First-principles data

Task: estimate the DFT (PBEsol) result for tetragonal SnGeSi₆ (#111) (remark: without LO-TO splitting).
Answer: highest-frequency Γ mode without LO–TO splitting 465 cm⁻¹

Q: What does DFT-LDA give for Ga4As3Sb (R3m) (remark: without LO-TO splitting)?
A: The highest-frequency Γ mode without LO–TO splitting is 268 cm⁻¹.

Q: What does Stillinger-Weber (force field) give for monoclinic CdHgSe₂ (#8) (+1.5% biaxial strain in the (001) plane, other dimensions held) (remark: without LO-TO splitting)?
A: The highest-frequency Γ mode without LO–TO splitting is 240 cm⁻¹.

Q: What does DFT (PBEsol) give for In3GaAs3Sb (Pm) (-1.5% uniaxial strain along [001]) (remark: doubtful: differences from other cells or methods may come from unequal k-meshes, smearings or other settings; without LO-TO splitting)?
A: The highest-frequency Γ mode without LO–TO splitting is 224 cm⁻¹.

Q: What does PET-OMAD-S (machine-learned potential) give for rhombohedral BaPdCdGa (#160) (+2% uniaxial strain along [0001]) (remark: without LO-TO splitting)?
A: The highest-frequency Γ mode without LO–TO splitting is 179 cm⁻¹.

Task: estimate the rVV10 result for monoclinic HfPtSe₂Te₂ (#6) (remark: without LO-TO splitting).
Answer: highest-frequency Γ mode without LO–TO splitting 233 cm⁻¹

Task: estimate the SevenNet-l3i5 (machine-learned potential) result for trigonal GaSnIO₆ (#149) (remark: without LO-TO splitting).
Answer: highest-frequency Γ mode without LO–TO splitting 610 cm⁻¹

Q: What does r2SCAN meta-GGA give for rhombohedral Sc₂Pd₃Pt (#166) (on the lattice of Sc2Co3Pt) (remark: without LO-TO splitting)?
A: The highest-frequency Γ mode without LO–TO splitting is 463 cm⁻¹.

Task: estimate the PET-OMat-S (machine-learned potential) result for KGdTe2 (R-3m) (+0.8% uniaxial strain along [0001]) (remark: without LO-TO splitting).
Answer: highest-frequency Γ mode without LO–TO splitting 142 cm⁻¹

Task: estimate the r2SCAN+D3(BJ)-ATM result for tetragonal KAlSiO₄ (#82) (remark: without LO-TO splitting).
Answer: highest-frequency Γ mode without LO–TO splitting 1031 cm⁻¹

Measurements on unstrained GaSe (γ, R3m) find a highest zone-centre phonon of 307.4 cm⁻¹ (single crystal, 298 K, A1 mode, Raman scattering).
Task: estimate the rVV10 result for gamma-GaSe (#160) (+3% shear strain between [11-20] and [1-100]) (remark: without LO-TO splitting).
Answer: highest-frequency Γ mode without LO–TO splitting 287 cm⁻¹

Q: What does HSE06 hybrid DFT give for monoclinic Gd₃RbNa₂S₆ (#12) (remark: without LO-TO splitting)?
A: The highest-frequency Γ mode without LO–TO splitting is 276 cm⁻¹.

Task: estimate the DFT (PBEsol) result for rhombohedral MgTiF₆ (#148) (remark: without LO-TO splitting).
Answer: highest-frequency Γ mode without LO–TO splitting 664 cm⁻¹

Q: What does r2SCAN meta-GGA give for tetragonal Be₄CdTe₅ (#119) (remark: without LO-TO splitting)?
A: The highest-frequency Γ mode without LO–TO splitting is 512 cm⁻¹.

Task: estimate the DFT (PBEsol) result for rhombohedral Au₂CuZn₄ (#166) (remark: without LO-TO splitting).
Answer: highest-frequency Γ mode without LO–TO splitting 187 cm⁻¹

Q: What does HSE06 hybrid DFT give for hexagonal HfCuSn (#186) (remark: without LO-TO splitting)?
A: The highest-frequency Γ mode without LO–TO splitting is 206 cm⁻¹.

Task: estimate the DFT (PBEsol) result for FrRhF6 (R-3) (remark: without LO-TO splitting).
Answer: highest-frequency Γ mode without LO–TO splitting 631 cm⁻¹

Q: What does r2SCAN meta-GGA give for tetragonal Ru₂Ni₂GeSi (#99) (remark: without LO-TO splitting)?
A: The highest-frequency Γ mode without LO–TO splitting is 415 cm⁻¹.

Q: What does DFT-LDA give for tetragonal CaCdO₂ (#123) (remark: without LO-TO splitting)?
A: The highest-frequency Γ mode without LO–TO splitting is 419 cm⁻¹.

Task: estimate the DFT (PBEsol) result for Ag2P2O7 (C2/m) (remark: without LO-TO splitting).
Answer: highest-frequency Γ mode without LO–TO splitting 1087 cm⁻¹

Task: estimate the DFT-LDA result for cubic Mo₃Ir (#223) (remark: without LO-TO splitting).
Answer: highest-frequency Γ mode without LO–TO splitting 299 cm⁻¹

Q: What does PET-OMat-S (machine-learned potential) give for tetragonal NiAu (#129) (at 8 GPa) (remark: without LO-TO splitting)?
A: The highest-frequency Γ mode without LO–TO splitting is 253 cm⁻¹.

Task: estimate the r2SCAN+D3(BJ) result for hexagonal VSSe (#186) (remark: without LO-TO splitting).
Answer: highest-frequency Γ mode without LO–TO splitting 382 cm⁻¹

Q: What does B3LYP give for KTlO2 (R-3m) (remark: without LO-TO splitting)?
A: The highest-frequency Γ mode without LO–TO splitting is 427 cm⁻¹.